DFT results

Crystal & Symmetry & Case & Functional & Remark & Surface energy γ [J m-2] \\
\hline
(0 1 0)-oriented monoclinic Cu1 Ge1 P3 Si1 surface & Cm, no. 8 & 3.7 Å thick layer & HSE06 hybrid DFT & doubtful: it includes the strain energy of another functional's geometry & 0.68 \\